Calculated properties

Task: estimate the HSE06 result for Y6SiTe3S2 (space group C2/m).
Answer: calculated band gap 0.00 eV

Q: What does r2SCAN give for a (110) film of MnCo2Al (about 10 Å thick)?
A: The vacuum work function is 4.76 eV.

Task: estimate the TM result for a monoclinic PtPd₆Ag₂(100) slab (space group C2/m) (d_slab = 16.6 Å).
Answer: DOS near EF (about ±0.2 eV) 1.429 states/eV per atom

Task: estimate the HSEsol result for the (010) surface of WMoSiGe3 (space group Cm) (9.8 Å film).
Answer: vacuum work function 4.97 eV